{"compound": "SrIr2O6", "space_group": "P-31m, #162", "method": "SevenNet-0 (machine-learned potential)", "atomic volume [Å^3/atom]": 14.3}
{"compound": "LaZn3Si", "space_group": "I4mm, #107", "method": "WC", "atomic volume [Å^3/atom]": 18.0}
{"compound": "HfZrB2", "space_group": "Amm2", "method": "BEEF-vdW", "atomic volume [Å^3/atom]": 13.2}
{"compound": "TlInPbBr2I2", "space_group": "Cm, #8", "method": "r2SCANh", "atomic volume [Å^3/atom]": 39.4}